DFT results

tetragonal V₂Pt₃Zn (space group P4/mmm), uniaxial strain ∥ [001]: +0.75% by SevenNet-l3i5 (machine-learned potential) (remark: without LO-TO splitting) => highest phonon wavenumber at q = 0 (without LO–TO splitting) 275 cm-1